Simulation summary

crystal	space group	case	theory	remark	result
interstitial O near the interface of orthorhombic HfO2(100) on amorphous SiO2	-	4.8 Å into the amorphous SiO2 from interface 1, bonded to 2 Si at charge 0, bonded to 2 Si at charge -2	hybrid DFT (HSE06)	one site in one model; a metastable level; the defect moves or rebonds away from this site; its depth differs with its charge; this method missed its lab check	transition level above valence band of amorphous SiO2 (-1/-2) 3.06 eV; transition level below conduction band of amorphous SiO2 (-1/-2) 4.41 eV
amorphous Ga2O3	-	H atom (neighbours Ga at 1.56 Å (which has 2 O); nearest O at 2.41 and 2.59 Å) at an O vacancy with one H 2.1 Å away (charge 0; as H on metal; the missing O was bonded to 3 Ga; the metals nearest to the vacant site are Ga at 1.1 Å, Ga at 1.8 Å, Ga at 3.0 Å, Ga at 3.5 Å and Ga at 3.7 Å)	DFT (r2SCAN)	a learned potential made the glass; this form is never the stable one in HSE06	net s spin on the atom (in its PAW sphere) 0.081 electrons
Nb2N	P-31m	Ti migration by the vacancy mechanism, on Nb's site, paired with a vacancy of Nb	PBEsol on r²SCAN geometries	not checked against measurements; activation energies built on it missed their lab check	migration barrier (within the (001) plane) 3.17 eV; upper bound on the migration barrier (in all three dimensions) 3.60 eV; top of the highest hop in which the guest moves (above the lowest guest-vacancy pair) 2.78 eV
Ge	-	S-Al pair (S_Ge–Al_Ge), at the measured lattice, charge 0, spin 1/2, about C3v symmetry, nucleus: Al with 1 S at 2.41 Å and 3 Ge at 2.46 Å, part of the defect, 3.95 Å from the atom with the most spin	hybrid DFT (HSE06)	the cell is far too small for this state; sensitive to the k-mesh; the isotropic part lacks core polarization	isotropic ²⁷Al hyperfine coupling a 0.68 MHz; axial ²⁷Al hyperfine coupling b (A∥ = a + 2b) 1.08 MHz
ZnO (P63mc) with I on 1.39% of the O sites (5.9×10²⁰ cm⁻³)	-	periodic array of neutral dopants, at the undoped r2SCAN lattice, no spin-orbit coupling	LAK on r²SCAN geometries	not checked against measurements	shift of the valence band edge on doping (aligned at the host's cores) 0.005 eV; spectral weight kept by the valence band edge 95 %; share of the valence band edge on I 0.4 %; shift of the conduction band edge on doping (aligned at the host's cores) 0.027 eV; spectral weight kept by the conduction band edge 97 %; share of the conduction band edge on I 0.7 %
hydroxylated (0001) surface of wurtzite ZnO with 5.6 bridging OH groups per nm²	-	N atom (in C4H12InN2; bonded to 2 C and In) of the adsorbed product of the step O-H* + In(NMe2)3 → O-In(NMe2)2* + HNMe2, coverage = 0.92/nm2	HSE06 ΔSCF on r²SCAN+rVV10 geometries	its lab check passed, but had no case like this; the slab has an unscreened polarization field; the slab's own field lowers the top's lines by roughly 0.2 eV against the substrate's; the product may have lower forms	core-level N 1s binding energy (from the vacuum level of the adsorbate-free surface, calibrated to one measured line) 400.45 eV
hydroxylated α-cristobalite SiO₂(101) (single silanols, 4.9 OH/nm²)	-	band of the Hf-O stretch of OH bonded to Hf (the lower in wavenumber of 2 such; one mode per cell) at the reacting site after the step O-HfCl2(OH)* + H2O → O-HfCl(OH)2* + HCl (earlier: HfCl4 binds at O-H and loses Cl as HCl, then H2O replaces the grafted group's Cl with OH, releasing HCl), slab model with a cell area of 1.6 nm²	r²SCAN+rVV10	not checked against measurements; the product may have lower forms	infrared intensity (per cell, field normal to the surface) 0.8 km/mol
HfO₂:Lu (Pca2₁, 6.25% cation-site substitution, 1.56% of O sites vacant for charge balance)	-	polar-phase (111) in-plane lattice, ε∥ = -2%, this phase in its lowest-energy epitaxial orientation, single quasirandom Hf₃₀Lu₂O₆₃ supercell	DFT (r2SCAN)	not checked against measurements	theoretical band gap (counting any defect levels) 3.85 eV